Calculated properties

Formula & Space group & Method & Hole effective mass parallel to the layers [m0] & Hole DOS effective mass [m0] & Effective density of states in the valence band at 300 K [per cm³] & Energy separation to the next valence band of the same spin [eV] & Absolute energy difference between the majority- and minority-spin VBMs [eV] \\
\hline
C$_{7}$H$_{7}$ClCoN$_{2}$O$_{4}$ & #15 & r2SCAN+rVV10 & 13 & 9.7 & 7.6e+20 & 0.00 & 0.45 \\
GdCrBr6 & C2 & r2SCAN+U+rVV10 & 4.0 & 4.0 & 2e+20 & 0.06 & 0.02 \\